[PBE] Ga3P2As in P3m1, on the lattice of In3P2As (remark: doubtful): Voigt–Reuss–Hill shear modulus = 29.53 GPa, isotropic Young's modulus in the Voigt–Reuss–Hill (VRH) scheme = 57.38 GPa, elastic stiffness constant C11 = 58.03 GPa, elastic stiffness constant C12 = -0.24 GPa, elastic stiffness constant C13 = -3.60 GPa, elastic stiffness constant C33 = 61.70 GPa
[MACE-MPA-0 (machine-learned potential)] Ba₃HfO₉Sn₂ in Cmmm: Voigt–Reuss–Hill shear modulus = 86.54 GPa, isotropic Young's modulus in the Voigt–Reuss–Hill (VRH) scheme = 215.1 GPa
[PBEsol] MgZnO2 in P3m1: Voigt–Reuss–Hill shear modulus = 43.16 GPa, isotropic Young's modulus in the Voigt–Reuss–Hill (VRH) scheme = 116.8 GPa, structural energy difference relative to the Pmn21 form = 0.23 meV atom⁻¹
[MACE-MPA-0 (machine-learned potential)] MoSi₈W₃ in P2/m: Voigt–Reuss–Hill shear modulus = 195.3 GPa, isotropic Young's modulus in the Voigt–Reuss–Hill (VRH) scheme = 479.8 GPa
[MACE-MPA-0 (machine-learned potential)] Au2In2SnSb in Pmm2: Voigt–Reuss–Hill shear modulus = 7.34 GPa, isotropic Young's modulus in the Voigt–Reuss–Hill (VRH) scheme = 21.15 GPa, Hill-averaged Poisson ratio = 0.441, speed of sound (longitudinal, polycrystalline) = 2.749 km s⁻¹, shear sound speed (polycrystalline) = 0.891 km s⁻¹, Debye temperature (elastic) = 102.1 K
[MACE-MPA-0+D3(BJ) (machine-learned potential)] O₄SiSn in I4₁md: Voigt–Reuss–Hill shear modulus = 89.95 GPa, isotropic Young's modulus in the Voigt–Reuss–Hill (VRH) scheme = 237.4 GPa, elastic stiffness constant C11 = 419.9 GPa, elastic stiffness constant C12 = 10.25 GPa, elastic stiffness constant C13 = 161.9 GPa, elastic stiffness constant C33 = 558.4 GPa
[PET-OMat-S (machine-learned potential)] Ge₄SSeTe₂ in P2/m: Voigt–Reuss–Hill shear modulus = 30.62 GPa, isotropic Young's modulus in the Voigt–Reuss–Hill (VRH) scheme = 76.08 GPa, Hill-averaged Poisson ratio = 0.242, speed of sound (longitudinal, polycrystalline) = 4.002 km s⁻¹, shear sound speed (polycrystalline) = 2.333 km s⁻¹, Debye temperature (elastic) = 266.3 K
[MACE-MPA-0 (machine-learned potential)] C₃Ge₂Sn in P3m1: Voigt–Reuss–Hill shear modulus = 68.36 GPa, isotropic Young's modulus in the Voigt–Reuss–Hill (VRH) scheme = 175.9 GPa, elastic stiffness constant C11 = 248.2 GPa, elastic stiffness constant C12 = 96.42 GPa, elastic stiffness constant C13 = 67.64 GPa, elastic stiffness constant C33 = 276.1 GPa
[PBEsol] Pb₂SSe in R-3m: Voigt–Reuss–Hill shear modulus = 31.40 GPa, isotropic Young's modulus in the Voigt–Reuss–Hill (VRH) scheme = 79.55 GPa, elastic stiffness constant C11 = 96.83 GPa, elastic stiffness constant C12 = 29.52 GPa, elastic stiffness constant C13 = 44.34 GPa
[PET-MAD-S 1.6 (machine-learned potential)] Ga4Sb2AsP in P-42m: Voigt–Reuss–Hill shear modulus = 36.40 GPa, isotropic Young's modulus in the Voigt–Reuss–Hill (VRH) scheme = 90.36 GPa, elastic stiffness constant C11 = 91.25 GPa, elastic stiffness constant C12 = 41.68 GPa, elastic stiffness constant C13 = 41.44 GPa, elastic stiffness constant C33 = 92.40 GPa
[MACE-MPA-0 (machine-learned potential)] PrN in Fm-3m: Voigt–Reuss–Hill shear modulus = 93.78 GPa, isotropic Young's modulus in the Voigt–Reuss–Hill (VRH) scheme = 231.1 GPa, elastic stiffness constant C11 = 264.4 GPa, elastic stiffness constant C12 = 83.36 GPa, elastic stiffness constant C44 = 95.99 GPa, Hill-averaged Poisson ratio = 0.232
[PET-OMat-S (machine-learned potential)] C₃HfTa₂ in I4/mmm: Voigt–Reuss–Hill shear modulus = 188.7 GPa, isotropic Young's modulus in the Voigt–Reuss–Hill (VRH) scheme = 463.2 GPa, elastic stiffness constant C11 = 522.5 GPa, elastic stiffness constant C12 = 206.5 GPa, elastic stiffness constant C13 = 117.3 GPa, elastic stiffness constant C33 = 617.7 GPa